First-principles data

polar orthorhombic (Pca21) ZrO2 with Ga on 6.25% of the cation sites and compensating vacancies on 1.56% of the O sites, stress-free, one quasi-random Zr30Ga2O63 cell; r2SCAN+rVV10 (remark: not checked against measurements); polycrystalline bulk modulus in the Hill approximation: 198 GPa; polycrystalline shear modulus in the Hill approximation: 90 GPa
tetragonal (P42/nmc) ZrO₂ co-doped with Al on 12.5% and Si on 6.25% of the cation sites, with compensating vacancies on 3.12% of the O sites, no applied stress, one SQS realization with cell contents Zr₂₆Al₄Si₂O₆₂; r2SCAN+rVV10 (remark: not checked against measurements); polycrystalline bulk modulus in the Hill approximation: 192 GPa; polycrystalline shear modulus in the Hill approximation: 59 GPa
HfO₂ (polar orthorhombic, Pca2_1) co-doped with Al on 12.5% and Ge on 6.25% of cation sites, with charge-compensating vacancies on 3.12% of the O sublattice, no applied stress, one SQS realization with cell contents Hf₂₆Al₄Ge₂O₆₂; LDA (remark: not checked against measurements; the polar phase is strongly distorted; uncertain, as one strain is very soft); polycrystalline bulk modulus in the Hill approximation: 204 GPa; polycrystalline shear modulus in the Hill approximation: 76 GPa
vacancy-compensated Dy-doped Pca2₁ HfO₂, Dy on 12.5% of cation sites and vacancies on 3.12% of O sites, no applied stress, one SQS realization with cell contents Hf₂₈Dy₄O₆₂; HSE (remark: not checked against measurements); polycrystalline bulk modulus in the Hill approximation: 201 GPa; polycrystalline shear modulus in the Hill approximation: 93 GPa
vacancy-compensated Ca-doped Pca2₁ Hf₀.₅Zr₀.₅O₂, Ca on 3.12% of cation sites and vacancies on 1.56% of O sites, no applied stress, one SQS realization with cell contents Zr₁₆Hf₁₅CaO₆₃; HSE (remark: not checked against measurements); polycrystalline bulk modulus in the Hill approximation: 210 GPa; polycrystalline shear modulus in the Hill approximation: 106 GPa
vacancy-compensated Pr-doped Pca2₁ HfO₂, Pr on 12.5% of cation sites and vacancies on 3.12% of O sites, no applied stress, one SQS realization with cell contents Hf₂₈Pr₄O₆₂; r²SCAN (remark: not checked against measurements; the polar phase is strongly distorted); polycrystalline bulk modulus in the Hill approximation: 187 GPa; polycrystalline shear modulus in the Hill approximation: 88 GPa
vacancy-compensated Cr-doped Pca2₁ Hf₀.₅Zr₀.₅O₂, Cr on 12.5% of cation sites and vacancies on 3.12% of O sites, no applied stress, one SQS realization with cell contents Hf₁₄Zr₁₄Cr₄O₆₂; r2SCAN+rVV10 (remark: not checked against measurements); polycrystalline bulk modulus in the Hill approximation: 191 GPa; polycrystalline shear modulus in the Hill approximation: 98 GPa
Hf₀.₅Zr₀.₅O₂ (polar orthorhombic, Pca2_1) co-doped with La on 3.12% and Gd on 3.12% of cation sites, with charge-compensating vacancies on 1.56% of the O sublattice, no applied stress, one SQS realization with cell contents Hf₁₅Zr₁₅LaGdO₆₃; HSE (remark: not checked against measurements); polycrystalline bulk modulus in the Hill approximation: 202 GPa; polycrystalline shear modulus in the Hill approximation: 104 GPa